Calculated properties

| crystal | symmetry | method | result |
|---|---|---|---|
| LiPr(SO4)2 | P21/c | r2SCAN | 5d orbital population per Pr atom (occupied states) 1.1; centre of gravity of the occupied Pr 5d states with respect to the top of the valence band -4.13 eV; 3p orbital population per S atom (occupied states) 1.2; centre of gravity of the occupied S 3p states with respect to the top of the valence band -6.13 eV; 2p orbital population per O atom (occupied states) 4.9; centre of gravity of the occupied O 2p states with respect to the top of the valence band -2.80 eV |
| C3H3Cu3I3N3 | Pnma | r2SCAN+rVV10 | 3d orbital population per Cu atom (occupied states) 9.8; centre of gravity of the occupied Cu 3d states with respect to the top of the valence band -1.37 eV; 2p orbital population per C atom (occupied states) 2.2; centre of gravity of the occupied C 2p states with respect to the top of the valence band -7.93 eV; 2p orbital population per N atom (occupied states) 3.3; centre of gravity of the occupied N 2p states with respect to the top of the valence band -6.65 eV |
| CaY2Cu2AgIn3 | Amm2 | r2SCAN | 5s orbital population per In atom (occupied states) 1.3; In 5s-band center vs. E_F (occupied states) -5.71 eV; 5p orbital population per In atom (occupied states) 2.6; In 5p-band center vs. E_F (occupied states) -2.23 eV |
| BaPuCl6 | R-3 | r2SCAN+U | 5p orbital population per Ba atom (occupied states) 6.0; centre of gravity of the occupied Ba 5p states with respect to the top of the valence band -10.86 eV; 6d orbital population per Pu atom (occupied states) 2.2; 5f orbital population per Pu atom (occupied states) 4.8; centre of gravity of the occupied Pu 5f states with respect to the top of the valence band -1.48 eV; 3p orbital population per Cl atom (occupied states) 5.4 |